{"formula": "TiN(111) capped with a complete NH layer in place of the next N layer", "case": "RuO4 adsorbed, 0.93 nm² surface unit cell", "xc": "RPBE//r2SCAN+rVV10", "remark": "not checked against measurements; a structure isn't fully relaxed; includes a rearrangement of the surface", "molecular E_ads, negative for exothermic adsorption [eV]": -1.64}
{"formula": "Rh", "sg": "Fm-3m, cubic", "case": "vacancy-mediated jump of one Re solute atom into an adjacent vacant Rh site, 2.69 Å hop along (0, 0.5, 0.5) in fractional coordinates", "xc": "r2SCAN + a wind-force scattering model", "remark": "this method missed its lab check; not relaxed in its magnetic state; its sign is often wrong in transition metals", "electron-wind coefficient K = Z*_wind ρ for current along the jump (negative for a push along the electron flow) [μΩ-cm]": 130}
{"formula": "clean Si₀.₅Ge₀.₅(001)-(2×1) surface, pseudomorphically strained to Si (−2.0% strain)", "case": "reaction SiH3CH3(g) → SiH2CH3* + H* (dissociative adsorption) at the two atoms of one dimer (bare Si and bare Si), surface cell area 2.36 nm²", "xc": "r2SCAN+rVV10", "remark": "one random arrangement of the alloy", "Si–Si distance for the bond formed in the reaction, in the product [angstrom]": 2.34, "H-Si bond length of the newly formed bond in the product [angstrom]": 1.49}
{"formula": "a-Si₃N₄ with 4.3 NH₂/nm² and 4.3 NH/nm²", "case": "reaction [C5HF6O2]* + Hf(NMe2)4 → NMe2* + [C5HF6O2]Hf(NMe2)3 (Hf(NMe2)4 = tetrakis(dimethylamido)hafnium) at a full inhibitor layer of hexafluoroacetylacetone (enol) (bound by Hhfac + NH2* → C5HO2F6* + NH3; 1.7 per nm²), 1.16 nm² surface unit cell", "xc": "optB88-vdW//r2SCAN+rVV10", "remark": "not checked against measurements; its edge-sharing tetrahedra may be unusually reactive; one patch of a glass that a learned potential made; the slab has a lower form", "ETS − E(separated reactants) [eV]": 1.11, "reaction barrier from the adsorbed state [eV]": 2.10, "reaction energy to the adsorbed products, relative to the separated reactants [eV]": -2.25, "energy of the separated products relative to the separated reactants [eV]": -0.78}